Simulation summary

Crystal  System  Theory  Remark  ΔE_vac vs. the unmodified surface (referenced to the potential deep in the slab) [eV]
amorphous HfO₂ with an initial OH coverage of 6.7 nm⁻², after substitution of 0.8 OH/nm² by Cl  1.20 nm² cell  HSE06//r²SCAN+rVV10  one patch of a glass that a learned potential made  0.63